[r²SCAN+rVV10] monoclinic K2UTe3 (potassium uranium telluride) (C2/m, No. 12): nearest-neighbour U–Te distance = 3.08 angstrom, nearest-neighbour K–Te distance = 3.36 angstrom
[r²SCAN+rVV10] trigonal Sc2CF2 (P-3m1, No. 164): nearest-neighbour Sc–F distance = 2.19 angstrom, nearest-neighbour Sc–C distance = 2.28 angstrom
[r²SCAN] cubic MoAl12 intermetallic (Im-3, No. 204): nearest-neighbour Mo–Al distance = 2.71 angstrom
[r²SCAN] orthorhombic MgBeO2 (magnesium beryllium oxide) (Pna21, No. 33): nearest-neighbour Be–O distance = 1.63 angstrom, nearest-neighbour Mg–O distance = 1.93 angstrom
[r²SCAN+rVV10] berndtite (SnS2) (P-3m1, No. 164): nearest-neighbour Sn–S distance = 2.57 angstrom
[r²SCAN+U] monoclinic BaCoTeO6 (C2, No. 5): nearest-neighbour Co–O distance = 1.85 angstrom, nearest-neighbour Te–O distance = 1.92 angstrom, nearest-neighbour Ba–O distance = 2.68 angstrom
[r²SCAN] orthorhombic TiRhAs (titanium rhodium arsenide) (Pnma, No. 62): nearest-neighbour Rh–As distance = 2.42 angstrom, nearest-neighbour Ti–As distance = 2.64 angstrom
[r²SCAN+U] tetragonal Ca2NiF6 (calcium nickel fluoride) (P42/mnm, No. 136): nearest-neighbour Ni–F distance = 2.02 angstrom, nearest-neighbour Ca–F distance = 2.23 angstrom
[r²SCAN+rVV10] monoclinic MnSbSe4 (C2/m, No. 12): nearest-neighbour Mn–Se distance = 2.49 angstrom, nearest-neighbour Sb–Se distance = 2.73 angstrom
[r²SCAN] orthorhombic SrMgH4 (strontium magnesium hydride) (Cmc21, No. 36): nearest-neighbour Mg–H distance = 1.88 angstrom, nearest-neighbour Sr–H distance = 2.43 angstrom
[r²SCAN] orthorhombic N2H9InP2O8 (Fdd2, No. 43): nearest-neighbour N–H distance = 1.03 angstrom, nearest-neighbour H–O distance = 1.20 angstrom, nearest-neighbour P–O distance = 1.52 angstrom, nearest-neighbour In–O distance = 2.11 angstrom
[r²SCAN] rhombohedral Li8CeO6 (lithium cerium oxide) (R-3, No. 148): nearest-neighbour Li–O distance = 1.88 angstrom, nearest-neighbour Ce–O distance = 2.26 angstrom